Simulation summary

At the r²SCAN level, Ir<sub>3</sub>CaSi<sub>2</sub> [Imma] shows a real part of the relative permittivity at 633 nm of -0.47.